First-principles data

| formula | system | method | remark | Ti Bader charge (ground state) [e] | Ti Bader charge (core-hole state, incl. hole charge) [e] |
|---|---|---|---|---|---|
| bare C54-phase TiSi2(001) | surface Ti atom (bonded to 8 Si, and to I of the adsorbate; level with the adsorbate-free surface's top heavy atom; one of 2 alike) beside intact adsorbed SiH2I2, coverage 0.64 per nm² | r²SCAN on r²SCAN+rVV10 geometries | the thin slab distorts; the surface is metastable, as it has a lower form; at best metastable, as a reacted form is lower | 1.23 | 0.83 |
| pristine TiN (100) facet | surface Ti atom (bonded to 5 N, and to Cl of the adsorbate; 0.1 Å below the adsorbate-free surface's top heavy atom; one of 4 alike) beside intact adsorbed HfCl4, coverage 0.86 per nm² | r²SCAN on r²SCAN+rVV10 geometries | - | 1.80 | 1.42 |